CH₃-terminated Si(111), one impact of a neutral 25 eV Ar atom, incident along the normal, aimed at a point 0.1 Å from the highest Si atom, on a line that passes 0.96 Å from H 2.3 Å above the top and 0.99 Å from H 2.3 Å above the top, slab at 0 K, depths below the host's highest atom, negative above it | r2SCAN molecular dynamics (remark: one trajectory, not a mean) | instantaneous penetration depth of the projectile at 1.2 fs -5.32 Å | instantaneous penetration depth of the projectile at 7.1 fs -4.67 Å | instantaneous penetration depth of the projectile at 13.1 fs -4.02 Å | instantaneous penetration depth of the projectile at 19.8 fs -3.40 Å | instantaneous penetration depth of the projectile at 31.5 fs -2.75 Å | instantaneous penetration depth of the projectile at 72.1 fs -2.84 Å
clean Cu(111), one impact of a neutral 50 eV Ar atom, incident at 30° from the normal, on a line that passes 0.53 Å from Cu at the top and 1.92 Å from Cu at the top, slab at 0 K, depths below the host's highest atom, negative above it | r2SCAN molecular dynamics (remark: one trajectory, not a mean) | instantaneous penetration depth of the projectile at 0.8 fs -3.90 Å | instantaneous penetration depth of the projectile at 5 fs -3.33 Å | instantaneous penetration depth of the projectile at 9.2 fs -2.77 Å | instantaneous penetration depth of the projectile at 13.4 fs -2.21 Å | instantaneous penetration depth of the projectile at 17.6 fs -1.65 Å | instantaneous penetration depth of the projectile at 22.1 fs -1.10 Å
Si₀.₅Ge₀.₅(100)-2×1 passivated with one chlorine atom per dimer atom, one impact of a neutral 50 eV Ar atom, incident along the normal, aimed at a point 0.1 Å from the highest atom, which is Cl, on a line that passes 0.10 Å from Cl 2.0 Å above the top and 0.75 Å from Ge at the top, slab at 0 K, depths below the host's highest atom, negative above it | r2SCAN molecular dynamics (remark: the slab is thin for this impact; one trajectory, not a mean) | instantaneous penetration depth of the projectile at 46.7 fs -3.24 Å | instantaneous penetration depth of the projectile at 71 fs -3.69 Å | instantaneous penetration depth of the projectile at 94.2 fs -4.13 Å | instantaneous penetration depth of the projectile at 117.7 fs -4.58 Å | instantaneous penetration depth of the projectile at 141 fs -5.03 Å
reconstructed clean β-Si₃N₄(0001), one impact of a neutral 50 eV Ar atom, incident at 55° from the normal, on a line that passes 0.82 Å from N 0.5 Å below the top and 1.53 Å from Si 1.9 Å below the top, slab at 0 K, depths below the host's highest atom, negative above it | r2SCAN molecular dynamics (remark: one trajectory, not a mean) | instantaneous penetration depth of the projectile at 115.5 fs -2.25 Å
α-quartz SiO₂(0001) (9.7 geminal silanols per nm²) with 9.7 OH per nm² replaced by F, one impact of a neutral 50 eV Ar atom, incident along the normal, aimed at a point 0.1 Å from the highest Si atom, on a line that passes 0.91 Å from F 1.3 Å above the top and 0.10 Å from Si at the top, slab at 0 K, depths below the host's highest atom, negative above it | r2SCAN molecular dynamics (remark: one trajectory, not a mean) | instantaneous penetration depth of the projectile at 25.9 fs -1.26 Å | instantaneous penetration depth of the projectile at 38 fs -1.01 Å | instantaneous penetration depth of the projectile at 66.5 fs -1.14 Å | instantaneous penetration depth of the projectile at 137.9 fs -2.04 Å | instantaneous penetration depth of the projectile at 200.6 fs -3.16 Å | instantaneous penetration depth of the projectile at 264.7 fs -4.33 Å
bare non-crystalline Al₂O₃, one impact of a neutral 15 eV Ar atom, incident along the normal, on a line that passes 0.79 Å from O 0.6 Å below the top and 0.88 Å from Al 1.2 Å below the top, slab at 0 K, depths below the host's highest atom, negative above it | r2SCAN molecular dynamics (remark: one trajectory, not a mean; a learned potential made the glass) | instantaneous penetration depth of the projectile at 1.3 fs -2.64 Å | instantaneous penetration depth of the projectile at 8.9 fs -1.99 Å | instantaneous penetration depth of the projectile at 16.7 fs -1.34 Å | instantaneous penetration depth of the projectile at 25.4 fs -0.71 Å | instantaneous penetration depth of the projectile at 34.2 fs -0.31 Å | instantaneous penetration depth of the projectile at 46.5 fs -0.20 Å